First-principles data

We ran optB86b-vdW on TiSiO4 [Pnc2, orthorhombic] and found that its theoretical smallest direct gap is 2.704 eV.
We ran PBEsol on TaNi [Cmcm, orthorhombic] and found that its volume is 14.1 Å³/atom.
When CaY2F8 [C2/m] is calculated with SCAN+rVV10 (remark: doubtful: it relaxed to a cell whose proportions differ from the given one's by over 8%), the volume is 14.8 Å³/atom.
We ran r²SCAN on Rh2AuAl [P4/mmm, tetragonal] and found that its lowest optical phonon at the zone centre (negative if imaginary) is 63.97 cm⁻¹.
We ran PBEsol on BaIrGe [P4/nmm] (+3% biaxial strain in the (001) plane, other dimensions held) (remark: without LO-TO splitting) and found that its highest zone-center phonon frequency is 219 cm-1.
When Cd2Zn3Se3Te2 [R3m, rhombohedral] (+1% (11-20) biaxial strain) is calculated with r²SCAN, the energy relative to the unstrained cell is 1.603 meV/atom and the mean in-plane stress, positive in tension is 0.930 GPa.
When WMo2O8 [P-3m1, trigonal] is calculated with PBEsol+DMFT, the largest lasting moment of a d shell in the paramagnet is 0.100 μB, the largest instantaneous moment of a d shell is 1.592 μB and the mass enhancement of the quasiparticles is 1.072.
When KHfF5 [Immm, orthorhombic] is calculated with SevenNet-0 (machine-learned potential), the formation energy is -3.56 eV/atom.
We ran LAK on Ni3SnN [Pm-3m, cubic] (+1.5% (111) biaxial strain) and found that its density of states within about 0.2 eV of the Fermi level is 0.620 states/eV per atom, its energy relative to the unstrained cell is 2.781 meV/atom and its mean in-plane stress, positive in tension is 2.474 GPa.
When NaLiCdO2 [P3m1, trigonal] is calculated with PBEsol on HSE06 bands + SOC, the electron mobility at 300 K (mean over directions) is 129.1 cm²/(V s), the electron mobility at 300 K (in the basal plane) is 117.9 cm²/(V s) and the electron mobility at 300 K (along c) is 151.4 cm²/(V s).
When Hf2CrN [P63/mmc, hexagonal] is calculated with PBEsol (remark: not the ground state), the bulk modulus is 157 GPa.
When GaAl3As4 [P-4m2] is calculated with r²SCAN, the lowest optical phonon at the zone centre (negative if imaginary) is 78.53 cm⁻¹, the mean lattice thermal conductivity at 300 K is 47.46 W/(m K), the lattice thermal conductivity across the c axis at 300 K is 50.83 W/(m K), the lattice thermal conductivity along the c axis at 300 K is 40.72 W/(m K) and the mean lattice thermal conductivity at 300 K with a single isotope of each element is 47.97 W/(m K).